Calculated properties

Ge(100)-(2×1) with 0.5 ML SH and 0.5 ML H (one of each on every dimer, SH all on one side of the row), band of the S-H stretch of weakly hydrogen-bonded SH bonded to Ge (the higher in wavenumber of 2 such; one mode per cell) at the reacting site after the step S-H* + Hf(NMe2)4 → S-Hf(NMe2)3* + HNMe2, 1.3 nm² cell by PBEsol (remark: not checked against measurements; the product may have lower forms) -> IR intensity per cell with the field normal to the surface 0.0 km/mol